Simulation summary

hydroxylated α-cristobalite SiO2(101) with 4.9 single silanols per nm², reaction O-MoCl2(OH)2* + H2O → O-MoCl(OH)3* + HCl (co-reactant's ligand exchange; following O-H* + MoCl5 → O-MoCl4* + HCl and then O-MoCl4* + H2O → O-MoCl3(OH)* + HCl and then O-MoCl3(OH)* + H2O → O-MoCl2(OH)2* + HCl; the grafted Mo is bonded to one O of the surface), surface supercell of 1.63 nm² by r²SCAN+rVV10 (remark: other bonds change too) -> formed Mo-O bond length in the final state (FS) 1.92 Å